Calculated properties

We ran transition-state theory on r2SCAN+rVV10 on the reaction [C2H3O2]* + Hf(MeCp)2Me2 → Me* + [C2H3O2]Hf(MeCp)2Me* (Hf(MeCp)2Me2 = dimethylbis(methylcyclopentadienyl)hafnium) at a full inhibitor layer of acetic acid (bound by AcOH + OH* → C2H3O2* + H2O; 6.7 per nm²), less one molecule per cell, on amorphous HfO2 surface bearing 6.7 OH groups per nm² (1.19 nm² cell, gas at 10 Pa) (remark: not checked against measurements; one patch of a glass that a learned potential made; the product can fall back, so it assumes a further step that takes 1 s; with estimated vibrations) and found that its log10 of the net rate per site in s⁻¹, ignoring competing reactions (150 °C) is -21.8, its log10 of the net rate per site in s⁻¹, ignoring competing reactions (250 °C) is -20.5 and its log10 of the net rate per site in s⁻¹, ignoring competing reactions (350 °C) is -19.7.
We ran transition-state theory on r2SCAN+rVV10 on the reaction MoCp2H2 → MoH(C5H5)2* + H* (MoCp2H2 = bis(cyclopentadienyl)dihydridomolybdenum) at a full inhibitor layer of (dimethylamino)trimethylsilane (bound by SiMe3(NMe2) → SiC5H14N* + ½ H2; 2.0 per nm²), less one molecule per cell, on Mo(110) (clean surface) (1.54 nm² cell, gas at 10 Pa) (remark: not checked against measurements; from a constrained structure, not a true saddle; the true top may be higher; with estimated vibrations) and found that its log10 of the net rate per site in s⁻¹, ignoring competing reactions (150 °C) is 4.2, its log10 of the net rate per site in s⁻¹, ignoring competing reactions (250 °C) is 4.2 and its log10 of the net rate per site in s⁻¹, ignoring competing reactions (350 °C) is 4.1.
When the reaction Hf(MeCp)2Me(OMe) → Hf(MeCp)2(OMe)* + Me* (Hf(MeCp)2Me(OMe) = methoxo(methyl)bis(methylcyclopentadienyl)hafnium) at a full inhibitor layer of acetic acid (bound by AcOH → C2H3O2* + ½ H2; 7.4 per nm²), less one molecule per cell, on W(110) (clean surface) (1.48 nm² cell, gas at 10 Pa) is calculated with transition-state theory on r2SCAN+rVV10 (remark: not checked against measurements; from a constrained structure, not a true saddle; the final products' energy is unknown; the inhibitors move aside, over an unknown barrier; with estimated vibrations), the log10 of the net rate per site in s⁻¹, ignoring competing reactions (150 °C) is -45.0, the log10 of the net rate per site in s⁻¹, ignoring competing reactions (250 °C) is -37.4 and the log10 of the net rate per site in s⁻¹, ignoring competing reactions (350 °C) is -32.2.
We ran transition-state theory on rev-vdW-DF2//r2SCAN+rVV10 on the reaction N-H* + Mo(MeCp)(CO)2(NO) → N-Mo(CO)2(NO)* + MeCpH (Mo(MeCp)(CO)2(NO) = dicarbonyl(methylcyclopentadienyl)(nitrosyl)molybdenum) on amorphous Si3N4 surface with 4.3 NH2 nm⁻² and 4.3 NH nm⁻² (1.16 nm² cell, gas at 10 Pa) (remark: this method missed its lab check on sticking probabilities; its edge-sharing tetrahedra may be unusually reactive; one patch of a glass that a learned potential made; the slab has a lower form; with estimated vibrations) and found that its log10 of the net rate per site in s⁻¹, ignoring competing reactions (150 °C) is -10.3, its log10 of the net rate per site in s⁻¹, ignoring competing reactions (250 °C) is -8.8, its log10 of the net rate per site in s⁻¹, ignoring competing reactions (350 °C) is -7.7 and its log10 of the net rate per site in s⁻¹, ignoring competing reactions (450 °C) is -7.0.
We ran transition-state theory on HSE06-D3(BJ)//r2SCAN+rVV10 on the reaction RuO4 → RuO4* (with its Ru=O added across a bond of the surface's Si, which opens) on amorphous SiO2 surface with 4.1 F atoms per nm² (1.45 nm² cell, gas at 10 Pa) (remark: r2SCAN+rVV10 missed its lab check on sticking probabilities; a higher saddle may lie on the way; an unconfirmed saddle; one patch of a glass that a learned potential made; the product can fall back, so it assumes a further step that takes 1 s; the product is barely a minimum; the slab has a lower form; with estimated vibrations) and found that its log10 of the net rate per site in s⁻¹, ignoring competing reactions (150 °C) is -20.8, its log10 of the net rate per site in s⁻¹, ignoring competing reactions (250 °C) is -19.2, its log10 of the net rate per site in s⁻¹, ignoring competing reactions (350 °C) is -18.1 and its log10 of the net rate per site in s⁻¹, ignoring competing reactions (450 °C) is -17.3.
When the reaction Ru(EtCp)(dmpd) → C14H19Ru* + H* (by C-H scission; Ru(EtCp)(dmpd) = (2,4-dimethylpentadienyl)(ethylcyclopentadienyl)ruthenium) at a full inhibitor layer of butanal (bound by butanal → C4H7O* + ½ H2; 3.8 per nm²) on Ru(0001) (clean surface) (1.57 nm² cell, gas at 10 Pa) is calculated with transition-state theory on optB88-vdW//r2SCAN+rVV10 (remark: not checked against measurements; assumes that the H is carried off; with estimated vibrations), the log10 of the net rate per site in s⁻¹, ignoring competing reactions (150 °C) is -5.9, the log10 of the net rate per site in s⁻¹, ignoring competing reactions (250 °C) is -5.0 and the log10 of the net rate per site in s⁻¹, ignoring competing reactions (350 °C) is -4.4.
We ran transition-state theory on optB88-vdW//r2SCAN+rVV10 on the reaction [C4H4N]* + MoO2Cl2 → Cl* + [C4H4N]MoO2Cl at a full inhibitor layer of pyrrole (bound by pyrrole + OH* → C4H4N* + H2O; 2.7 per nm²) on amorphous Al2O3 surface bearing 7.2 OH groups per nm² (1.11 nm² cell, gas at 10 Pa) (remark: not checked against measurements; one patch of a glass that a learned potential made; the slab has a lower form; with estimated vibrations) and found that its log10 of the net rate per site in s⁻¹, ignoring competing reactions (250 °C) is -3.4, its log10 of the net rate per site in s⁻¹, ignoring competing reactions (400 °C) is -2.9 and its log10 of the net rate per site in s⁻¹, ignoring competing reactions (550 °C) is -2.6.
When the reaction [C4H9S]* + Mo(NMe2)4 → NMe2* + [C4H9S]Mo(NMe2)3 (Mo(NMe2)4 = tetrakis(dimethylamido)molybdenum) at a full inhibitor layer of butanethiol (bound by BuSH → C4H9S* + ½ H2; 5.6 per nm²) on pristine TiN(100) (1.78 nm² cell, gas at 10 Pa) is calculated with transition-state theory on rev-vdW-DF2//r2SCAN+rVV10 (remark: not checked against measurements; from a constrained structure, not a true saddle; its electronic state is in doubt; the final products' energy is unknown; the reference layer relaxed to a lower form; with estimated vibrations), the log10 of the net rate per site in s⁻¹, ignoring competing reactions (150 °C) is -91.1, the log10 of the net rate per site in s⁻¹, ignoring competing reactions (250 °C) is -75.0 and the log10 of the net rate per site in s⁻¹, ignoring competing reactions (350 °C) is -64.0.
When the reaction Hf(NMe2)4 → Hf(NMe2)3* + NMe2* (Hf(NMe2)4 = tetrakis(dimethylamido)hafnium) at a full inhibitor layer of benzotriazole (bound by benzotriazole → C6H4N3* + ½ H2; 4.7 per nm²) on Cu(111) (clean surface) (1.48 nm² cell, gas at 10 Pa) is calculated with transition-state theory on optB88-vdW//r2SCAN+rVV10 (remark: not checked against measurements; a surface atom is drawn up, over an unknown barrier; from a constrained structure, not a true saddle; the final products' energy is unknown; with estimated vibrations), the log10 of the net rate per site in s⁻¹, ignoring competing reactions (150 °C) is -37.4, the log10 of the net rate per site in s⁻¹, ignoring competing reactions (250 °C) is -31.3 and the log10 of the net rate per site in s⁻¹, ignoring competing reactions (350 °C) is -27.1.
When the reaction Ru(tmm)(CO)3 → C7H5O3Ru* + H* (by C-H scission; Ru(tmm)(CO)3 = tricarbonyl(trimethylenemethane)ruthenium) at a full inhibitor layer of ethanol (bound by EtOH → C2H5O* + ½ H2; 4.2 per nm²) on Pt(111) (clean surface) (1.67 nm² cell, gas at 10 Pa) is calculated with transition-state theory on optB88-vdW//r2SCAN+rVV10 (remark: not checked against measurements; assumes that the H is carried off; the reference layer relaxed to a lower form; with estimated vibrations), the log10 of the net rate per site in s⁻¹, ignoring competing reactions (150 °C) is -18.5, the log10 of the net rate per site in s⁻¹, ignoring competing reactions (250 °C) is -15.3 and the log10 of the net rate per site in s⁻¹, ignoring competing reactions (350 °C) is -13.2.
We ran transition-state theory on r2SCAN+rVV10 on the reaction Ta(NMe2)5 → Ta(NMe2)4* + NMe2* (Ta(NMe2)5 = pentakis(dimethylamido)tantalum) on bare Co(0001) (0.84 nm² cell, gas at 10 Pa) (remark: this method missed its lab check on sticking probabilities; crowded by its periodic images; the product can fall back, so it assumes a further step that takes 1 s; with estimated vibrations) and found that its log10 of the net rate per site in s⁻¹, ignoring competing reactions (150 °C) is -1.1, its log10 of the net rate per site in s⁻¹, ignoring competing reactions (250 °C) is -2.5, its log10 of the net rate per site in s⁻¹, ignoring competing reactions (350 °C) is -4.7 and its log10 of the net rate per site in s⁻¹, ignoring competing reactions (450 °C) is -6.3.